DFT results

RPBE//rev-vdW-DF2 gives the reaction OSiO* → SiO* + O* on Ru(0001) (remark: not checked against measurements) a reaction energy (each species adsorbed separately) of -0.05 eV.